First-principles data

clean Mo(110), surface Mo atom (bonded to H and 10 Mo, and to C of the adsorbate; level with the adsorbate-free surface's top heavy atom; one of 3 alike) beside intact adsorbed Mo(C6H6)2, coverage 0.89 × 10¹⁴ cm⁻² by RPBE ΔSCF on r2SCAN+rVV10 geometries (remark: its lab check passed, but had no case like this; partly dissociated, with a bond stretched by over 18%; at best metastable, as a reacted form is lower) → core-level Mo 3d5/2 binding energy (from the Fermi level, calibrated to one measured line) 227.69 eV, core-level Mo 3d5/2 binding-energy shift (relative to the substrate's own line) -0.20 eV